DFT results

Q: What does DFT (r2SCAN) give for monoclinic SrIn2(P2O7)2 in C2/c?
A: The elastic tensor component C11 is 184 GPa, the elastic tensor component C12 is 55.4 GPa, the elastic tensor component C13 is 57.6 GPa, the elastic tensor component C22 is 105 GPa, the elastic tensor component C23 is 61.5 GPa and the elastic tensor component C33 is 147 GPa.

Task: estimate the DFT (r2SCAN) result for orthorhombic La2CuAu in Pmc2_1.
Answer: elastic tensor component C44 9.9 GPa, elastic tensor component C55 20.4 GPa and elastic tensor component C66 20.4 GPa

Task: estimate the r²SCAN+rVV10 result for monoclinic ScCr2Te4 in C2/m.
Answer: elastic tensor component C44 27.9 GPa, elastic tensor component C55 27.9 GPa, elastic tensor component C66 34.8 GPa, elastic tensor component C15 -4.9 GPa, elastic tensor component C25 0.9 GPa and elastic tensor component C35 6.5 GPa

Task: estimate the DFT (r2SCAN) result for monoclinic KSmP4O12 in C2/c.
Answer: elastic tensor component C46 8.0 GPa

Q: What does DFT (r2SCAN) give for monoclinic Ca3Pt4Ga2 in C2/m?
A: The elastic tensor component C11 is 107 GPa, the elastic tensor component C12 is 61.1 GPa, the elastic tensor component C13 is 64.6 GPa, the elastic tensor component C22 is 180 GPa, the elastic tensor component C23 is 74.0 GPa and the elastic tensor component C33 is 134 GPa.

Q: What does DFT (r2SCAN) give for orthorhombic Pt2TiGa in Pmmn?
A: The elastic tensor component C11 is 293 GPa, the elastic tensor component C12 is 105 GPa, the elastic tensor component C13 is 189 GPa, the elastic tensor component C22 is 432 GPa, the elastic tensor component C23 is 129 GPa and the elastic tensor component C33 is 307 GPa.

Q: What does r²SCAN+U give for cubic Ca3FeScSi3O12 in Ia-3?
A: The elastic tensor component C11 is 278 GPa, the elastic tensor component C12 is 85.0 GPa and the elastic tensor component C44 is 77.0 GPa.

Q: What does r²SCAN+U give for rhombohedral InCr(BO3)2 in R-3?
A: The elastic tensor component C11 is 395 GPa, the elastic tensor component C12 is 144 GPa, the elastic tensor component C13 is 123 GPa, the elastic tensor component C33 is 231 GPa, the elastic tensor component C44 is 87.6 GPa and the elastic tensor component C14 is 30.6 GPa.

Task: estimate the DFT (r2SCAN) result for monoclinic CaAg3O(PO4)3 in P2_1/m.
Answer: elastic tensor component C46 -4.1 GPa

Task: estimate the DFT (r2SCAN) result for monoclinic Sc3Pt4Al7 in C2/m.
Answer: elastic tensor component C44 73.2 GPa, elastic tensor component C55 31.0 GPa, elastic tensor component C66 45.5 GPa, elastic tensor component C15 -13.0 GPa, elastic tensor component C25 -0.4 GPa and elastic tensor component C35 -0.7 GPa

Q: What does DFT (r2SCAN) give for Sc5HfAl2 in Pbam?
A: The elastic tensor component C44 is 62.8 GPa, the elastic tensor component C55 is 64.6 GPa and the elastic tensor component C66 is 36.2 GPa.

Task: estimate the r²SCAN+rVV10 result for monoclinic Ni2ZrTe3 in P2_1/m.
Answer: elastic tensor component C11 36.5 GPa, elastic tensor component C12 20.1 GPa, elastic tensor component C13 22.1 GPa, elastic tensor component C22 91.1 GPa, elastic tensor component C23 26.3 GPa and elastic tensor component C33 76.0 GPa

Q: What does DFT (r2SCAN) give for orthorhombic YCo3Ga2 in Cmmm?
A: The elastic tensor component C44 is 71.3 GPa, the elastic tensor component C55 is 79.2 GPa and the elastic tensor component C66 is 59.7 GPa.

Task: estimate the DFT (r2SCAN) result for monoclinic CoZr4S8 in C2/m.
Answer: elastic tensor component C11 90.5 GPa, elastic tensor component C12 27.3 GPa, elastic tensor component C13 25.2 GPa, elastic tensor component C22 146 GPa, elastic tensor component C23 34.4 GPa and elastic tensor component C33 147 GPa

Task: estimate the DFT (r2SCAN) result for orthorhombic LiPdGaO4 in Imma.
Answer: elastic tensor component C44 86.2 GPa, elastic tensor component C55 80.2 GPa and elastic tensor component C66 50.8 GPa

Q: What does DFT (r2SCAN) give for tetragonal NbAgZn6 in P4/mmm?
A: The elastic tensor component C11 is 184 GPa, the elastic tensor component C12 is 63.9 GPa, the elastic tensor component C13 is 103 GPa, the elastic tensor component C33 is 136 GPa, the elastic tensor component C44 is 62.9 GPa and the elastic tensor component C66 is 43.3 GPa.

Task: estimate the DFT (r2SCAN) result for Cu10Zn4FeGe5S20 in C2.
Answer: elastic tensor component C11 131 GPa, elastic tensor component C12 68.1 GPa, elastic tensor component C13 49.7 GPa, elastic tensor component C22 113 GPa, elastic tensor component C23 69.6 GPa and elastic tensor component C33 131 GPa

Q: What does DFT (r2SCAN) give for monoclinic La2RhAg in P2_1/m?
A: The elastic tensor component C46 is 1.7 GPa.

Q: What does DFT (r2SCAN) give for orthorhombic V4Si2N in Pbam?
A: The elastic tensor component C11 is 415 GPa, the elastic tensor component C12 is 140 GPa, the elastic tensor component C13 is 154 GPa, the elastic tensor component C22 is 392 GPa, the elastic tensor component C23 is 110 GPa and the elastic tensor component C33 is 307 GPa.

Task: estimate the DFT (r2SCAN) result for triclinic Ca2N2Se in P-1.
Answer: elastic tensor component C11 101 GPa, elastic tensor component C12 43.5 GPa, elastic tensor component C13 36.9 GPa, elastic tensor component C22 106 GPa, elastic tensor component C23 39.3 GPa and elastic tensor component C33 95.2 GPa

Q: What does DFT (r2SCAN) give for Zn2SiAs3 in Imm2?
A: The elastic tensor component C44 is 51.1 GPa, the elastic tensor component C55 is 52.8 GPa and the elastic tensor component C66 is 20.6 GPa.

Task: estimate the r²SCAN+rVV10 result for monoclinic Ba5TeS4 in C2/m.
Answer: elastic tensor component C11 66.2 GPa, elastic tensor component C12 34.8 GPa, elastic tensor component C13 25.7 GPa, elastic tensor component C22 74.0 GPa, elastic tensor component C23 19.7 GPa and elastic tensor component C33 79.3 GPa

Task: estimate the DFT (r2SCAN) result for tetragonal LaCuAl6 in P4/mmm.
Answer: elastic tensor component C11 122 GPa, elastic tensor component C12 48.8 GPa, elastic tensor component C13 63.1 GPa, elastic tensor component C33 154 GPa, elastic tensor component C44 60.9 GPa and elastic tensor component C66 49.0 GPa

Q: What does r²SCAN+U give for beta-NaTiP2O7?
A: The elastic tensor component C11 is 90.1 GPa, the elastic tensor component C12 is 36.7 GPa, the elastic tensor component C13 is 46.8 GPa, the elastic tensor component C22 is 122 GPa, the elastic tensor component C23 is 46.8 GPa and the elastic tensor component C33 is 140 GPa.

Task: estimate the DFT (r2SCAN) result for Sr6Al7O16F in I-42d.
Answer: elastic tensor component C11 183 GPa, elastic tensor component C12 62.2 GPa, elastic tensor component C13 67.4 GPa, elastic tensor component C33 195 GPa, elastic tensor component C44 46.1 GPa and elastic tensor component C66 46.2 GPa

Q: What does DFT (r2SCAN) give for monoclinic VFe4Ir in C2/m?
A: The elastic tensor component C44 is 129 GPa, the elastic tensor component C55 is 110 GPa, the elastic tensor component C66 is 135 GPa, the elastic tensor component C15 is -36.8 GPa, the elastic tensor component C25 is 2.8 GPa and the elastic tensor component C35 is 29.1 GPa.

Q: What does DFT (r2SCAN) give for tetragonal Sr2ScIr4Ge3 in P-4m2?
A: The elastic tensor component C11 is 193 GPa, the elastic tensor component C12 is 96.1 GPa, the elastic tensor component C13 is 95.2 GPa, the elastic tensor component C33 is 187 GPa, the elastic tensor component C44 is 52.4 GPa and the elastic tensor component C66 is 76.7 GPa.

Q: What does DFT (r2SCAN) give for tetragonal YRuGe in I4/mmm?
A: The elastic tensor component C11 is 194 GPa, the elastic tensor component C12 is 37.0 GPa, the elastic tensor component C13 is 57.5 GPa, the elastic tensor component C33 is 152 GPa, the elastic tensor component C44 is 44.5 GPa and the elastic tensor component C66 is 106 GPa.

Q: What does DFT (r2SCAN) give for monoclinic TlC3ON3 in C2/c?
A: The elastic tensor component C46 is -1.4 GPa.

Task: estimate the DFT (r2SCAN) result for tetragonal Ti2Fe2Rh2InAl in P-4m2.
Answer: elastic tensor component C11 275 GPa, elastic tensor component C12 64.8 GPa, elastic tensor component C13 131 GPa, elastic tensor component C33 227 GPa, elastic tensor component C44 94.2 GPa and elastic tensor component C66 42.3 GPa

Task: estimate the DFT (r2SCAN) result for hexagonal YNi2Ga3 in P6/mmm.
Answer: elastic tensor component C11 209 GPa, elastic tensor component C12 71.6 GPa, elastic tensor component C13 82.1 GPa, elastic tensor component C33 258 GPa and elastic tensor component C44 82.1 GPa

Task: estimate the DFT (r2SCAN) result for tetragonal HfNbAg in P4/nmm.
Answer: elastic tensor component C11 201 GPa, elastic tensor component C12 103 GPa, elastic tensor component C13 110 GPa, elastic tensor component C33 193 GPa, elastic tensor component C44 57.2 GPa and elastic tensor component C66 67.5 GPa